DFT results

DFT-r2SCAN run on cubic KNaCaSn (space group F-43m), tin-119 Mössbauer spectra finished: Sn isomer shift δ (vs. CaSnO3 or SnO2) = 1.76 mm/s, Sn Mössbauer ΔEQ = 0.00 mm/s
DFT-r2SCAN run on Y2Pd5Sn2 (space group P4/mmm), 119Sn Mössbauer spectrum finished: Sn isomer shift δ (vs. CaSnO3 or SnO2) = 1.57 mm/s, Sn Mössbauer ΔEQ = -0.81 mm/s, EFG tensor eigenvalue Vzz for Sn = 9.73 ×10²¹ V/m², quadrupole asymmetry parameter for tin = 0.00
DFT-r2SCAN run on tetragonal MnRhSn4 (space group I422), tin-119 Mössbauer spectra finished: Sn isomer shift δ (vs. CaSnO3 or SnO2) = 2.19 mm/s, Sn Mössbauer ΔEQ = 0.82 mm/s, EFG tensor eigenvalue Vzz for Sn = -9.79 ×10²¹ V/m², quadrupole asymmetry parameter for tin = 0.26
DFT-r2SCAN run on Sr2Au4Zn3Sn (space group P-4m2), 119Sn Mössbauer spectrum finished: Sn isomer shift δ (vs. CaSnO3 or SnO2) = 1.88 mm/s, Sn Mössbauer ΔEQ = 0.59 mm/s, EFG tensor eigenvalue Vzz for Sn = -7.13 ×10²¹ V/m², quadrupole asymmetry parameter for tin = 0.00
DFT-r2SCAN run on tetragonal Ca2Pd4SnSi3 (space group P-4m2), tin-119 Mössbauer spectra finished: Sn isomer shift δ (vs. CaSnO3 or SnO2) = 1.71 mm/s, Sn Mössbauer ΔEQ = 1.37 mm/s, EFG tensor eigenvalue Vzz for Sn = -16.5 ×10²¹ V/m², quadrupole asymmetry parameter for tin = 0.00
DFT-r2SCAN run on tetragonal Li2Mg2RuPdSn2 (space group P-4m2), tin-119 Mössbauer spectra finished: Sn isomer shift δ (vs. CaSnO3 or SnO2) = 1.54 mm/s, Sn Mössbauer ΔEQ = 0.66 mm/s, EFG tensor eigenvalue Vzz for Sn = -7.27 ×10²¹ V/m², quadrupole asymmetry parameter for tin = 0.78
r²SCAN+rVV10 run on tetragonal K2BeSnSe4 (space group I-4), tin-119 Mössbauer spectra finished: Sn isomer shift δ (vs. CaSnO3 or SnO2) = 1.62 mm/s, Sn Mössbauer ΔEQ = -0.50 mm/s, EFG tensor eigenvalue Vzz for Sn = 6.04 ×10²¹ V/m², quadrupole asymmetry parameter for tin = 0.00
DFT-r2SCAN run on Mg4In5Sn (space group P4/mmm), 119Sn Mössbauer spectrum finished: Sn isomer shift δ (vs. CaSnO3 or SnO2) = 2.93 mm/s, Sn Mössbauer ΔEQ = -0.23 mm/s, EFG tensor eigenvalue Vzz for Sn = 2.73 ×10²¹ V/m², quadrupole asymmetry parameter for tin = 0.00